First-principles data

| crystal | symmetry | case | method | density of states within about 0.2 eV of the Fermi level [states/eV per atom] |
|---|---|---|---|---|
| TiNb2C2 | C2/c | (110) surface, 8.9 Å film | PBEsol | 0.550 |
| tetragonal Au5Cu3 | P4/mmm | - | AM05 | 0.294 |